Computed values

CoNi$_{2}$ZnGe in R3m; r2SCAN; heat of formation -0.1 eV/atom
CoFeO(PO$_{4}$) in C2/c; HSE06; heat of formation -2.0 eV/atom
Ni3Te4 in C2/m; r2SCAN; heat of formation -0.2 eV/atom
SrCa$_{2}$PN in Pnma; r2SCANh; heat of formation -1.2 eV/atom
Gd$_{2}$Rh$_{3}$Ir in R$\bar{3}$m; r2SCAN; heat of formation -0.8 eV/atom
YNi2Al3 in P6/mmm, no spin; PBE; heat of formation -0.6 eV/atom
KPt$_{2}$S$_{3}$ in R$\bar{3}$m; HSE06; heat of formation -0.8 eV/atom
CuMn2InTe4 in I-42m; r2SCAN; heat of formation -0.5 eV/atom
magnesium indium telluride (MgIn$_{2}$Te$_{4}$) in I$\bar{4}$2m; HSE06; heat of formation -0.6 eV/atom
silver metaperiodate (AgIO$_{4}$) in I$\bar{4}$2m; r2SCAN+rVV10; heat of formation -0.1 eV/atom
NiPd$_{2}$Pt in I4/mmm; PBE; heat of formation 0.0 eV/atom
Li$_{3}$Co$_{5}$O$_{8}$ in R$\bar{3}$m; r2SCAN+U; heat of formation -1.6 eV/atom